Relaxed structures from a DFT study of interstitial N near the interface of SiO2 on Si3N4

They can include metastable forms and reference structures, such as a clean host or a free molecule. Learned potentials proposed many of the starting structures, and made any amorphous part.

A periodic cell (H11N82O75Si97, charge +3), relaxed in r2SCAN:
265
Lattice="11.3 0 0 0 11.3 0 0.0291 0.0511 25.4063" pbc="T T T"
O 6.346 10.116 0.097
Si 6.926 8.598 0.218
N 1.855 6.461 0.309
Si 3.26 9.711 0.273
O 10.565 10.573 0.332
O 8.997 5.936 0.39
N 10.776 7.858 0.421
Si 9.71 2.233 0.669
O 5.025 5.919 0.806
N 4.235 8.351 0.785
O 11.158 2.933 0.93
N 1.728 9.256 0.861
Si 1.223 1.997 1.047
Si 6.159 4.795 1.082
N 3.837 11.126 1.072
Si 5.575 10.903 1.237
N 8.368 3.073 1.251
Si 3.535 3.814 1.3
Si 10.067 6.612 1.39
N 6.329 1.023 1.59
O 2.624 2.52 1.674
N 5.141 3.5 1.719
N 6.685 7.952 1.818
N 9.342 0.862 1.856
Si 1.592 6.122 1.927
Si 10.69 11.106 1.885
Si 7.842 1.575 2.044
N 11.267 5.502 1.968
N 0.74 0.871 2.223
N 2.78 4.957 2.313
Si 5.079 8.383 2.333
N 7.162 5.263 2.43
Si 1.369 9.174 2.557
Si 5.586 2.145 2.699
Si 8.101 3.87 2.751
N 5.25 10.034 2.753
Si 7.467 6.906 2.916
N 9.216 7.086 2.904
H 10.341 9.039 2.941
N 11.054 9.76 2.877
Si 3.813 11.018 2.864
N 1.551 7.526 3.056
N 7.145 2.529 3.384
Si 11.053 4.602 3.407
H 3.717 6.83 3.438
N 2.453 10.169 3.499
N 4.379 1.243 3.613
N 0.948 3.419 3.727
N 9.556 3.848 3.687
N 4.474 7.459 3.665
Si 0.776 1.693 3.82
Si 2.455 4.23 3.819
H 9.756 1.611 3.996
N 10.56 1.295 4.512
Si 9.753 6.711 4.524
N 11.243 5.971 4.622
N 6.915 7.297 4.581
N 2.484 5.642 4.728
Si 1.418 6.896 4.693
N 2.031 1.135 4.894
N 3.522 3.51 4.956
Si 3.596 1.852 5.066
H 7.516 2.411 5.12
Si 5.309 7.171 5.128
Si 1.972 10.708 5.077
N 8.582 5.518 5.195
Si 9.143 3.936 5.395
N 0.45 10.412 5.743
Si 10.419 0.304 5.834
N 9.352 7.768 5.843
N 8.152 2.655 5.898
Si 3.372 4.947 5.942
Si 7.882 6.818 5.934
N 4.909 5.671 6.029
H 5.634 10.699 6.134
N 1.925 7.656 6.202
N 3.119 10.124 6.248
H 11.029 4.846 6.287
N 9.052 10.674 6.29
N 5.141 8.269 6.512
N 4.246 1.516 6.65
N 10.326 4.173 6.586
Si 3.416 8.493 6.767
Si 4.415 11.1 6.834
Si 9.418 9.071 6.886
N 10.875 0.825 7.393
N 2.369 5.082 7.394
Si 5.852 5.252 7.412
N 7.073 6.527 7.393
Si 0.527 10.644 7.45
Si 7.512 2.465 7.457
N 6.109 3.529 7.537
Si 1.906 6.732 7.716
N 7.796 9.141 7.736
Si 8.091 10.868 7.725
N 6.901 0.822 7.804
Si 6.418 8.118 7.798
Si 4.727 2.541 8.03
N 10.87 9.291 7.959
Si 10.307 3.775 8.219
N 3.248 7.637 8.294
N 1.741 0.23 8.399
N 0.623 3.126 8.377
Si 0.589 1.469 8.547
N 8.945 2.727 8.47
N 4.402 10.773 8.544
Si 2.036 3.994 8.68
N 4.963 5.469 8.863
N 0.657 6.926 8.919
N 3.291 2.917 8.962
Si 5.778 0.378 9.107
N 8.914 11.182 9.231
Si 0.332 8.57 9.273
Si 4.366 6.968 9.414
N 5.705 8.073 9.386
N 10.253 4.857 9.544
Si 2.886 10.817 9.467
Si 9.334 1.523 9.605
N 5.353 1.92 9.591
H 5.411 4.956 9.618
H 9.338 5.057 9.924
N 1.819 9.472 9.886
N 11.037 1.331 10.108
N 1.751 4.828 10.166
Si 0.282 5.732 10.17
N 6.468 10.64 10.245
Si 3.889 2.227 10.461
Si 5.83 9.126 10.687
Si 8.012 11.177 10.678
N 10.911 8.722 10.843
N 3.406 0.543 10.909
N 8.32 1.595 10.97
N 3.889 6.546 11.038
H 8.782 7.11 10.996
Si 2.965 5.046 11.332
Si 1.156 9.24 11.427
N 4.307 9.278 11.544
Si 11.228 0.729 11.625
N 3.688 3.468 11.712
Si 9.967 7.58 11.729
N 11.171 6.291 11.79
O 6.81 8.746 11.957
Si 3.715 7.792 12.234
N 0.794 10.738 12.239
Si 4.131 10.876 12.22
N 8.39 10.828 12.343
N 2 8.092 12.44
Si 8.674 1.256 12.581
N 10.36 1.574 12.805
O 2.256 5.469 12.756
Si 1.132 6.632 12.912
O 5.401 4.837 13.04
Si 7.04 9.998 12.988
N 5.693 11.141 12.997
N 9.554 8.23 13.275
Si 4.314 3.636 13.357
H 10.162 9.002 13.534
O 3.068 10.893 13.474
O 7.623 1.807 13.666
N 4.67 7.337 13.746
O 5.032 2.27 13.796
O 7.423 6.784 13.791
Si 1.49 10.733 13.821
Si 5.949 6.087 13.908
Si 6.154 1.176 13.993
O 0.931 3.115 14.233
Si 11.17 1.909 14.266
O 0.704 6.848 14.475
Si 8.341 7.977 14.451
O 0.755 0.595 14.613
N 7.293 9.42 14.625
O 3.331 3.89 14.655
O 1.15 9.422 14.664
O 10.027 2.143 15.34
O 6.1 5.355 15.342
Si 4.342 7.858 15.328
O 6.307 0.546 15.496
Si 2.01 3.345 15.461
Si 1.279 8.019 15.45
N 4.607 9.73 15.577
O 2.841 7.687 15.757
N 3.796 10.546 15.754
O 8.994 7.843 15.919
Si 6.468 10.286 15.855
O 2.251 1.91 16.228
O 1.297 4.386 16.506
O 5.426 7.479 16.456
O 10.323 5.829 16.845
Si 6.211 6.054 16.79
Si 10.085 1.981 16.948
O 0.665 8.229 16.909
Si 9.184 6.896 17.247
O 8.63 1.428 17.315
Si 1.599 0.915 17.4
O 11.295 1.01 17.354
O 7.684 6.265 17.387
O 6.418 10.056 17.435
Si 11.298 4.697 17.477
O 1.854 10.578 17.46
O 10.355 3.399 17.631
O 5.365 5.126 17.741
Si 1.123 9.257 18.119
O 4.672 2.758 18.305
O 7.25 3.315 18.571
O 9.576 7.618 18.641
O 4.351 0.12 18.722
O 2.249 1.557 18.727
Si 7.911 1.843 18.702
Si 5.744 3.906 18.729
O 11.027 9.768 18.748
Si 5.849 10.823 18.81
O 0.428 5.145 18.945
O 6.724 0.831 18.996
Si 3.819 1.63 19.104
O 2.034 8.393 19.165
Si 9.919 8.918 19.576
O 9.017 1.585 19.83
O 8.514 9.666 19.819
O 5.998 9.869 20.096
O 5.681 4.609 20.166
O 3.823 6.579 20.179
Si 0.702 4.981 20.535
Si 2.486 7.476 20.465
O 3.937 2.136 20.626
O 1.825 3.819 20.67
O 1.307 6.446 20.94
Si 7.377 9.868 20.977
Si 4.809 5.627 21.076
O 10.587 8.774 21.053
Si 8.963 1.02 21.355
O 10.652 4.543 21.365
Si 3.119 3.253 21.472
O 10.253 0.091 21.632
O 7.675 11.338 21.629
O 2.891 8.479 21.679
O 5.802 6.536 21.948
O 3.948 4.565 21.956
O 7.336 8.682 22.064
Si 10.857 9.982 22.142
O 8.947 2.419 22.166
O 1.139 10.28 22.353
Si 10.07 3.539 22.538
O 2.67 2.428 22.761
Si 6.846 7.349 22.87
Si 2.214 9.221 22.935
O 11.31 2.632 23.017
O 8.117 6.41 23.253
O 10.161 9.465 23.499
Si 1.444 2.894 23.67
O 1.484 4.579 23.737
O 9.424 4.311 23.81
O 1.312 8.149 23.764
O 3.726 6.519 23.975
O 3.26 9.827 24.034
N 6.165 7.737 24.393
Si 8.365 5.343 24.46
Si 2.585 5.473 24.542
H 9.625 1.744 24.726
O 1.578 1.838 24.9
O 6.948 4.748 25.028
Si 4.742 7.136 25.112
Si 10.011 9.261 25.084
O 3.409 4.215 25.16
Si 1.125 7.977 25.353
O 8.498 8.874 25.368

A periodic cell (H11N82O75Si97, charge +2, net moment 1 μB), relaxed in r2SCAN:
265
Lattice="11.3 0 0 0 11.3 0 0.0291 0.0511 25.4063" pbc="T T T"
O 6.312 10.122 0.141
Si 6.896 8.611 0.247
N 1.812 6.455 0.322
Si 3.229 9.712 0.302
O 10.533 10.58 0.302
O 8.962 5.924 0.408
N 10.735 7.854 0.42
Si 9.655 2.224 0.647
O 4.997 5.92 0.811
N 4.201 8.35 0.824
O 11.1 2.926 0.913
N 1.685 9.252 0.861
Si 1.174 2 1.045
Si 6.116 4.786 1.075
N 3.78 11.129 1.092
N 8.314 3.062 1.236
Si 3.486 3.813 1.32
Si 5.51 10.891 1.275
Si 10.028 6.613 1.402
N 6.261 1.023 1.598
O 2.561 2.53 1.694
N 5.093 3.499 1.731
N 9.278 0.848 1.827
N 6.654 7.959 1.847
Si 1.55 6.123 1.941
Si 10.64 11.104 1.858
Si 7.777 1.565 2.028
N 11.221 5.505 1.986
N 0.675 0.878 2.218
N 2.732 4.955 2.331
N 7.119 5.253 2.426
Si 5.045 8.402 2.374
Si 1.316 9.178 2.556
Si 5.526 2.138 2.716
Si 8.045 3.856 2.731
N 10.991 9.758 2.847
N 5.216 10.039 2.807
Si 7.415 6.89 2.928
N 9.165 7.069 2.932
H 10.278 9.04 2.919
Si 3.765 11.002 2.884
N 1.494 7.53 3.058
N 7.101 2.522 3.379
Si 10.991 4.619 3.429
H 3.7 6.812 3.448
N 2.386 10.169 3.506
N 4.315 1.249 3.639
N 0.877 3.43 3.745
N 9.48 3.873 3.69
N 4.443 7.452 3.692
H 9.689 1.51 3.834
Si 0.702 1.697 3.821
Si 2.393 4.234 3.84
N 10.45 1.322 4.467
N 11.189 5.986 4.647
Si 9.704 6.734 4.556
N 6.876 7.212 4.609
N 2.442 5.662 4.726
Si 1.374 6.915 4.7
N 1.944 1.135 4.904
N 3.429 3.507 4.995
Si 3.518 1.844 5.1
Si 1.885 10.704 5.081
H 7.383 2.376 5.17
Si 5.256 7.137 5.166
N 8.553 5.502 5.288
Si 9.038 3.865 5.376
N 0.319 10.392 5.665
Si 10.272 0.293 5.762
N 8.021 2.638 5.935
N 9.277 7.769 5.873
Si 3.304 4.963 5.962
N 4.869 5.628 6.043
Si 7.822 6.822 5.999
H 10.915 4.872 6.247
N 1.855 7.7 6.19
N 3.069 10.136 6.23
N 8.902 10.673 6.265
H 5.543 10.653 6.44
N 5.079 8.244 6.534
N 10.197 4.224 6.574
N 4.162 1.522 6.69
Si 3.359 8.514 6.766
Si 9.296 9.091 6.905
Si 4.268 11.121 6.974
N 10.724 0.849 7.293
N 2.26 5.169 7.366
N 7.003 6.531 7.444
Si 0.361 10.64 7.363
Si 7.432 2.46 7.537
Si 5.785 5.244 7.459
N 6.044 3.521 7.657
Si 1.816 6.801 7.719
N 7.689 9.146 7.749
Si 7.961 10.883 7.744
N 6.776 0.851 7.931
Si 6.321 8.122 7.857
N 10.752 9.298 7.944
N 1.623 0.218 8.143
Si 4.637 2.541 8.089
N 0.538 3.175 8.229
Si 10.208 3.798 8.227
N 3.162 7.69 8.304
Si 0.514 1.497 8.387
N 8.903 2.707 8.47
Si 1.924 4.072 8.621
N 4.198 10.834 8.708
N 3.218 3.078 8.882
N 4.884 5.522 8.866
N 0.571 6.962 8.925
Si 5.634 0.374 9.246
N 8.863 11.146 9.188
Si 0.22 8.613 9.288
Si 4.272 7.004 9.428
Si 2.574 10.967 9.438
N 10.153 4.905 9.521
N 5.604 8.132 9.466
Si 9.391 1.454 9.556
H 5.246 4.972 9.638
N 5.062 1.862 9.719
N 1.667 9.55 9.869
N 11.075 1.298 9.955
H 9.299 4.879 10.061
N 1.636 4.815 10.16
Si 0.19 5.757 10.172
N 6.436 10.661 10.328
Si 3.531 2.3 10.425
N 2.388 0.987 10.687
Si 8.03 11.189 10.679
Si 5.836 9.141 10.824
N 8.42 1.588 10.94
N 10.849 8.708 10.865
N 3.795 6.494 11.012
H 8.713 7.099 11.007
Si 2.853 5.021 11.348
Si 0.612 0.883 11.377
Si 1.113 9.228 11.457
N 3.62 3.491 11.717
Si 9.898 7.575 11.735
N 11.081 6.27 11.802
N 4.383 9.199 11.84
O 6.941 8.767 11.993
Si 3.681 7.646 12.271
N 0.878 10.684 12.279
N 8.604 10.806 12.279
N 1.968 8.018 12.389
Si 9.032 1.228 12.47
N 10.737 1.615 12.597
O 2.148 5.431 12.769
O 5.609 4.715 12.936
Si 1.055 6.622 12.911
Si 7.342 9.975 13.046
Si 4.47 10.328 13.144
N 5.981 11.088 13.149
Si 4.465 3.564 13.27
N 9.539 8.233 13.283
H 10.105 9.059 13.452
O 3.173 11.209 13.498
O 7.958 1.781 13.572
O 5.298 2.249 13.674
N 4.629 7.032 13.687
Si 1.617 10.755 13.807
Si 6.017 5.96 13.883
O 7.441 6.788 13.896
Si 6.484 1.232 13.977
Si 0.033 1.879 14.163
O 1.101 3.082 14.225
O 0.675 6.911 14.473
Si 8.401 7.975 14.53
O 3.517 3.819 14.601
O 0.834 0.55 14.65
O 1.54 9.413 14.673
N 7.488 9.467 14.707
N 4.451 9.413 14.759
O 10.148 2.09 15.223
Si 4.35 7.701 15.217
O 6.143 5.232 15.331
Si 2.187 3.313 15.426
Si 1.405 8.001 15.444
O 6.671 0.716 15.525
N 4.859 10.189 15.689
O 2.894 7.438 15.791
O 9.157 7.839 15.943
Si 6.636 10.433 15.896
O 2.431 1.882 16.202
O 5.509 7.454 16.327
O 1.469 4.368 16.474
Si 6.297 6.043 16.725
Si 10.204 1.972 16.836
O 10.477 5.843 16.845
O 0.754 8.282 16.877
Si 9.302 6.873 17.243
O 0.119 1.03 17.3
O 8.755 1.466 17.297
O 7.79 6.245 17.297
Si 1.725 0.918 17.362
Si 0.146 4.677 17.417
O 1.978 10.588 17.449
O 10.47 3.404 17.492
O 6.666 10.16 17.478
O 5.479 5.19 17.773
Si 1.21 9.286 18.096
O 4.777 2.815 18.336
O 7.373 3.371 18.574
O 4.483 0.176 18.7
O 2.352 1.581 18.697
Si 8.043 1.895 18.683
Si 5.86 3.957 18.742
O 9.66 7.59 18.657
O 11.1 9.77 18.735
Si 5.988 10.893 18.802
O 0.527 5.071 18.918
O 6.84 0.915 19.038
Si 3.917 1.665 19.094
O 2.089 8.402 19.161
Si 10.004 8.907 19.567
O 9.145 1.612 19.819
O 8.595 9.639 19.848
O 6.081 9.921 20.086
O 5.771 4.64 20.192
O 3.853 6.573 20.181
Si 0.744 4.963 20.517
Si 2.515 7.472 20.453
O 3.987 2.139 20.635
O 1.858 3.802 20.705
O 1.331 6.438 20.908
O 10.677 8.78 21.048
Si 7.443 9.878 20.98
Si 4.85 5.633 21.078
Si 9.033 1.037 21.336
O 10.679 4.554 21.346
Si 3.164 3.245 21.484
O 7.754 0.051 21.62
O 10.316 0.106 21.645
O 2.896 8.458 21.692
O 3.997 4.561 21.955
O 5.798 6.57 21.971
O 7.344 8.711 22.09
Si 10.894 9.985 22.148
O 8.97 2.435 22.152
O 1.168 10.284 22.4
Si 10.084 3.563 22.524
O 2.703 2.437 22.784
Si 6.837 7.383 22.893
O 11.32 2.654 23.012
Si 2.224 9.194 22.954
O 8.103 6.438 23.278
O 10.152 9.453 23.482
Si 1.456 2.907 23.663
O 1.485 4.593 23.723
O 9.412 4.334 23.792
O 1.296 8.13 23.769
O 3.703 6.533 23.997
O 3.265 9.789 24.061
N 6.141 7.755 24.416
Si 8.342 5.347 24.461
Si 2.564 5.485 24.555
H 9.567 1.748 24.701
O 1.559 1.858 24.903
O 6.92 4.747 25.024
Si 4.717 7.155 25.135
Si 9.98 9.26 25.067
O 3.375 4.22 25.179
Si 1.091 7.973 25.358
O 8.466 8.888 25.367

A periodic cell (H11N82O75Si97, charge +1), relaxed in r2SCAN:
265
Lattice="11.3 0 0 0 11.3 0 0.0291 0.0511 25.4063" pbc="T T T"
O 6.305 10.134 0.134
Si 6.886 8.62 0.245
N 1.8 6.456 0.325
Si 3.227 9.719 0.3
O 10.522 10.589 0.311
O 8.966 5.934 0.391
N 10.73 7.859 0.418
Si 9.639 2.244 0.666
O 4.994 5.918 0.799
N 4.193 8.356 0.816
O 11.101 2.928 0.902
N 1.681 9.259 0.855
Si 1.172 2.003 1.045
Si 6.125 4.795 1.085
N 3.78 11.14 1.082
N 8.314 3.094 1.275
Si 3.484 3.822 1.323
Si 5.514 10.909 1.276
Si 10.013 6.624 1.41
N 6.269 1.037 1.608
O 2.564 2.533 1.684
N 5.092 3.509 1.73
N 9.268 0.862 1.813
N 6.638 7.965 1.831
Si 1.528 6.122 1.945
Si 10.626 11.123 1.873
N 11.204 5.501 1.987
Si 7.781 1.591 2.059
N 0.682 0.878 2.211
N 2.72 4.96 2.33
N 7.112 5.278 2.432
Si 5.037 8.413 2.37
Si 1.306 9.184 2.554
Si 5.525 2.151 2.722
Si 8.042 3.887 2.783
N 10.986 9.764 2.843
N 5.211 10.052 2.799
Si 7.4 6.92 2.949
N 9.156 7.11 2.904
H 10.272 9.049 2.937
Si 3.76 11.012 2.878
N 1.476 7.535 3.057
N 7.086 2.541 3.401
Si 10.98 4.611 3.44
H 3.628 6.874 3.449
N 2.384 10.173 3.5
N 4.31 1.258 3.634
N 0.877 3.423 3.735
N 9.492 3.841 3.721
N 4.401 7.48 3.68
Si 0.705 1.693 3.818
Si 2.383 4.237 3.84
H 9.714 1.843 4.056
N 10.459 1.282 4.439
Si 9.659 6.711 4.536
N 11.163 5.988 4.635
N 6.824 7.367 4.583
N 2.415 5.664 4.727
Si 1.34 6.914 4.703
N 1.951 1.135 4.899
N 3.429 3.517 4.992
Si 3.518 1.854 5.098
N 8.444 5.54 5.12
Si 5.237 7.195 5.147
Si 1.883 10.709 5.078
H 7.396 2.451 5.182
Si 9.024 3.996 5.432
N 0.315 10.407 5.659
Si 10.267 0.306 5.765
N 8.043 2.695 5.945
Si 7.783 6.827 5.92
N 9.262 7.767 5.851
Si 3.3 4.979 5.954
N 4.859 5.657 6.021
N 1.839 7.698 6.197
N 3.058 10.138 6.232
H 10.884 4.932 6.319
N 8.901 10.679 6.263
H 5.54 10.666 6.418
N 5.051 8.263 6.549
N 10.194 4.246 6.611
N 4.159 1.528 6.69
Si 3.34 8.517 6.777
Si 9.28 9.079 6.88
Si 4.267 11.124 6.963
N 10.72 0.845 7.309
N 2.263 5.168 7.369
Si 5.784 5.261 7.428
N 6.998 6.54 7.4
Si 0.352 10.637 7.36
Si 7.45 2.479 7.532
N 6.046 3.533 7.651
Si 1.805 6.794 7.722
N 7.679 9.153 7.741
Si 7.962 10.884 7.734
Si 6.318 8.122 7.832
N 6.781 0.859 7.925
N 10.745 9.291 7.936
N 1.624 0.204 8.143
Si 4.651 2.55 8.084
Si 10.235 3.781 8.211
N 0.569 3.149 8.276
N 3.143 7.692 8.317
Si 0.522 1.487 8.398
N 8.913 2.7 8.482
Si 1.932 4.064 8.623
N 4.204 10.835 8.701
N 4.888 5.534 8.847
N 3.241 3.09 8.887
N 0.557 6.956 8.929
Si 5.642 0.378 9.234
N 8.859 11.14 9.185
Si 0.211 8.608 9.28
Si 4.274 7.008 9.417
Si 2.581 10.959 9.431
N 10.172 4.865 9.544
N 5.609 8.133 9.455
Si 9.398 1.445 9.55
H 5.259 4.98 9.611
N 5.075 1.863 9.719
N 1.667 9.546 9.869
N 11.075 1.259 9.966
H 9.324 4.81 10.089
N 1.653 4.83 10.159
Si 0.189 5.743 10.17
N 6.432 10.668 10.335
Si 3.542 2.3 10.416
N 2.402 0.981 10.689
Si 8.03 11.189 10.668
Si 5.84 9.141 10.807
N 8.425 1.585 10.942
N 10.85 8.706 10.868
N 3.814 6.497 11.016
H 8.715 7.093 11.02
Si 2.863 5.029 11.339
Si 0.625 0.87 11.374
Si 1.116 9.222 11.45
N 3.622 3.496 11.711
Si 9.907 7.569 11.735
N 11.086 6.265 11.806
N 4.385 9.2 11.821
O 6.936 8.769 11.995
Si 3.684 7.653 12.265
N 0.9 10.674 12.288
N 8.619 10.796 12.263
N 1.972 8.016 12.395
Si 9.043 1.215 12.462
N 10.746 1.594 12.606
O 2.165 5.435 12.774
O 5.585 4.757 12.926
Si 1.06 6.616 12.906
Si 7.362 9.977 13.035
Si 4.497 10.309 13.137
Si 4.464 3.58 13.25
N 5.995 11.08 13.171
N 9.554 8.232 13.287
H 10.107 9.073 13.432
O 7.975 1.756 13.583
O 5.315 2.267 13.615
O 3.194 11.166 13.55
N 4.628 7.057 13.721
Si 1.625 10.729 13.817
Si 6.026 5.975 13.898
O 7.432 6.829 13.915
Si 6.481 1.248 13.966
Si 0.042 1.853 14.166
O 1.113 3.055 14.225
O 0.656 6.897 14.467
Si 8.418 8 14.539
O 3.529 3.806 14.603
O 0.844 0.526 14.664
O 1.546 9.387 14.689
N 4.423 9.368 14.731
N 7.544 9.512 14.706
O 10.161 2.071 15.23
O 6.218 5.17 15.301
Si 4.274 7.664 15.272
Si 2.196 3.297 15.423
O 6.594 0.773 15.53
Si 1.366 7.978 15.456
O 2.83 7.378 15.85
N 5.02 9.765 15.756
Si 6.64 10.483 15.865
O 9.158 7.837 15.957
O 2.442 1.869 16.208
O 5.456 7.324 16.328
O 1.467 4.348 16.47
Si 6.313 5.97 16.706
Si 10.206 1.959 16.842
O 10.479 5.835 16.845
O 0.708 8.287 16.88
Si 9.302 6.862 17.248
O 0.127 1.027 17.315
O 8.757 1.45 17.303
O 7.794 6.224 17.299
Si 1.731 0.905 17.365
Si 0.147 4.665 17.414
O 1.977 10.573 17.444
O 10.463 3.396 17.492
O 6.754 10.252 17.457
O 5.494 5.112 17.745
Si 1.203 9.276 18.097
O 4.799 2.781 18.355
O 7.403 3.362 18.595
O 4.506 0.157 18.675
O 2.367 1.554 18.702
Si 8.062 1.881 18.699
O 9.664 7.577 18.665
Si 5.881 3.923 18.754
O 11.104 9.767 18.751
Si 6.024 10.9 18.785
O 0.534 5.058 18.912
O 6.842 0.935 19.089
Si 3.931 1.634 19.102
O 2.086 8.385 19.151
Si 10.01 8.895 19.577
O 9.177 1.588 19.818
O 8.605 9.632 19.848
O 6.1 9.912 20.059
O 5.785 4.641 20.186
O 3.853 6.559 20.17
Si 2.517 7.461 20.449
Si 0.749 4.948 20.512
O 3.987 2.11 20.643
O 1.866 3.788 20.691
O 1.334 6.425 20.9
Si 7.448 9.871 20.975
Si 4.853 5.626 21.073
O 10.677 8.764 21.058
Si 9.047 1.024 21.34
O 10.681 4.542 21.333
Si 3.167 3.229 21.481
O 10.328 0.093 21.648
O 7.764 11.341 21.618
O 2.898 8.447 21.686
O 4.005 4.544 21.939
O 5.791 6.571 21.964
O 8.975 2.428 22.143
O 7.339 8.704 22.08
Si 10.902 9.972 22.157
O 1.178 10.272 22.386
Si 10.084 3.56 22.523
O 2.699 2.434 22.783
Si 6.828 7.382 22.895
O 11.324 2.656 23.007
Si 2.23 9.184 22.954
O 8.092 6.434 23.268
O 10.161 9.455 23.491
Si 1.456 2.912 23.669
O 1.487 4.598 23.711
O 9.405 4.341 23.773
O 1.299 8.125 23.767
O 3.695 6.535 23.995
O 3.266 9.792 24.053
N 6.129 7.765 24.407
Si 8.338 5.35 24.461
Si 2.556 5.491 24.562
H 9.532 1.798 24.707
O 1.56 1.86 24.899
O 6.919 4.749 25.022
Si 4.711 7.158 25.137
Si 9.976 9.268 25.081
O 3.363 4.223 25.179
O 8.455 8.893 25.344
Si 1.084 7.977 25.36
